Calculated properties

At the r²SCAN level, a (110) film of BeSnSb2 (about 11 Å thick (on the ordered crystal's own axes), with P for the outermost Sb) shows a conduction band minimum below the vacuum level of 4.73 eV.
According to GGA-PBEsol, the (100) surface plane of Ir2TaYSb2 [Pmn2_1] (11.2 Å thick film) has an electron work function of 4.02 eV.
At the HISS level, Ta2Mo3CrC6 [P3m1] shows an electronic density of states near the Fermi level (within about 0.4 eV) of 0.301 states/eV per atom.
According to GGA-PBEsol, the (100) surface of FeIr8 [I4/mmm] (8.1 Å film) has an electron work function of 5.02 eV.